NaCr2F6 (P21, No. 4) by r²SCAN+U => site magnetic moment (max.) 3.03 μB, saturation magnetization 0.00 T, magnetic energy difference ΔE = E_other − EFM (lowest-energy other order) -3 meV per magnetic atom